First-principles data

[r²SCAN+D3(BJ)] Pd2Ca3 in R-3: electronic density of states near the Fermi level (within about 0.4 eV) = 0.405 states/eV per atom
[LDA] Pt6MoMg in P4/mmm, Mo_Pt^0 (next to 4 Mg and 8 Pt), supercell size: 32 atoms: electronic density of states near the Fermi level (within about 0.4 eV) = 0.787 states/eV per atom